First-principles data

HISS predicts that a germanium substitutional on silicon in sinoite (disilicon dinitride oxide) (net spin 1 μB at charge -1 and 0 μB at charge -2) (remark: one charge is never the lowest (negative U); it has rearranged away from the named sites; the same atoms are lower as another defect; such values missed their lab check) has a Franck–Condon energy E<sub>FC</sub> in final charge state -1, from the ground-state geometry of initial charge state -2 of 2.37 eV and a Franck–Condon energy E<sub>FC</sub> in final charge state -2, from the ground-state geometry of initial charge state -1 of 2.21 eV. PBEsol gives calcium-doped wurtzite ZnO (25% of cation sites) ((0001) film at +2% biaxial strain, one quasi-random Zn36Ca12O48 cell) (remark: the same calculation in r2SCAN+rVV10 missed its lab check) an ε∞ (E ⊥ c) of 4.43 and a high-frequency dielectric constant parallel to the c axis of 4.44. r2SCAN+rVV10 gives the reaction B-O + H2S → B-SH + H-O of one molecule with one B-O bond in borophosphosilicate glass with three B and two P to 14 Si (modelled as Si28B6P4O75) (at one 1.35 Å bond picked as typical, with the attacked B bonded to 3 O, and the leaving O to 1 B and 1 Si at an angle of 142° to the bond, in the product) (remark: the glass is a bond-switching model) a Bader atomic charge Q of the attacked boron centre of 2.23 e, a Bader charge on the leaving O atom of -1.47 e, a net atomic charge of the molecule's S from Bader analysis of -0.55 e and a q<sub>Bader</sub>(transferred H) of 0.66 e. rev-vdW-DF2 gives the formation of CH<sub>3</sub>CH(CH<sub>2</sub>)OH* and H* from CH<sub>3</sub>CH(CH<sub>3</sub>)OH* on the Mo(110) slab with Cp preadsorbed at a surface density of 2.3 nm⁻² (1.75 nm² cell) (remark: this method missed its lab check on clean surfaces' barriers) an intrinsic activation energy of the surface step, from the adsorbed reactant of 0.74 eV.